Simulation summary

With r2SCAN+D3(BJ), we obtain for Ta substituting for Zr (site 2 of 2) in Zr2WMoS8 [Pm] (1 in 8) an energy of substitution of 0.59 eV.
With HSE06, we obtain for Nb(Zr) in CaY2ZrP4 [P2/m] (1 out of 4) (remark: doubtful: it includes the strain energy of another functional's geometry) an energy of substitution of 1.93 eV.
With PBEsol, we obtain for Cu(Ti) in L12 TiPd3 [Pm-3m] (1 out of 8) an energy of substitution of 1.72 eV.
Calculations on Pb(Pt) (site 2 of 2) in Pt2Cu4Al9 [R3] (1 out of 4) with LDA (remark: doubtful: it includes the strain energy of another functional's geometry) yield an energy of substitution of 5.37 eV.
With LAK, we obtain for P(O) (3-fold site) in Hf3TiO8 [P-43m] (1 out of 16) (remark: doubtful: it includes the strain energy of another functional's geometry) an energy of substitution of 8.69 eV.
With HSE06, we obtain for W(Hf) in tetragonal perovskite SrHfO3 (1 out of 6) (remark: doubtful: it includes the strain energy of another functional's geometry) an energy of substitution of 6.22 eV.
Calculations on Zn(Ni) in Y2CoNiO6 [R-3] (1 out of 4) with HSE06 yield an energy of substitution of 0.36 eV.
With PBEsol, we obtain for S(P) (site 4 of 4) in B3P2Sb [P3m1] (1 out of 16) an energy of substitution of 1.50 eV.
Calculations on Al(Ga) in Ti4Ru5Ga [P4/mmm] (1 out of 4) with PET-MAD-S 1.6 (machine-learned potential) yield an energy of substitution of -0.63 eV.
With r2SCAN, we obtain for N(C) (next to 4 Si) in GeSi2C2Sn [Pmm2] (1 out of 8) an energy of substitution of -0.35 eV.
Calculations on Fe(Mo) in MoCu2Al6 [P-3m1] (1 out of 4) with r2SCAN yield an energy of substitution of -0.44 eV.
Calculations on Ge(Ga) in Zr6FeGa2 [P-62m] (1 out of 6) with PET-MAD-S 1.6 (machine-learned potential) yield an energy of substitution of -0.66 eV.
With HSE06, we obtain for N(O) in a sheet of TeO3 (1 out of 24) (remark: doubtful: it includes the strain energy of another functional's geometry) an energy of substitution of 4.54 eV.
Calculations on Cd(Ca) in CaSi2 [I41/amd] (1 out of 18) with LDA (remark: doubtful: it includes the strain energy of another functional's geometry) yield an energy of substitution of 3.29 eV.
With PBEsol, we obtain for Te(Se) in La4PtSeS2 [P2/m] (1 out of 4) an energy of substitution of 1.15 eV.
Calculations on Mn(Sb) (site 1 of 3) in SbTe [P-3m1] (1 out of 18) with r2SCAN+D3(BJ) (remark: doubtful) yield an energy of substitution of -0.76 eV.
With r2SCAN+rVV10, we obtain for Mg substituting for Ge in half-Heusler TiPtGe [F-43m] (1 in 8) an energy of substitution of 1.90 eV.
Calculations on Cd(V) in TiVCl6 [C2/m] (1 out of 4) with rVV10 yield an energy of substitution of 1.11 eV.
Calculations on Br(O) (2-fold site) in benitoite-type BaSi4O9 (1 out of 18) with PBEsol+D3(BJ) (remark: doubtful: it includes the strain energy of another functional's geometry) yield an energy of substitution of 6.68 eV.
Calculations on I substituting for Te in Y4C2Te [P21/m] (1 in 4) with LDA (remark: doubtful: it includes the strain energy of another functional's geometry) yield an energy of substitution of 0.69 eV.
With PBEsol, we obtain for Hf(Zr) (site 1 of 3) in Zr6NbC7 [R-3m] (1 out of 18) an energy of substitution of -0.14 eV.
With HSE06, we obtain for Pt(Cu) in β-PdCu (1 out of 16) an energy of substitution of 0.75 eV.
Calculations on a B dopant on a Cu site (site 1 of 2) in famatinite-type Cu3AsSe4 (1 out of 12) with PBEsol yield an energy of substitution of 0.56 eV.
Calculations on P(Se) (site 5 of 5) in SnGe5SSe5 [Pm] (1 out of 10) with r2SCAN yield an energy of substitution of 0.88 eV.